Task: estimate the MACE-MPA-0 (machine-learned potential) result for Fe2Pt3Mn2 in C2/m (remark: not the ground state).
Answer: bulk modulus 166 GPa

Task: estimate the N12 result for Ba6SnO8 in Fm-3m.
Answer: bulk modulus 78 GPa